Simulation summary

rVV10 gives tetragonal PTe (I4/mmm) a formation energy from the elements of 0.24 eV per atom.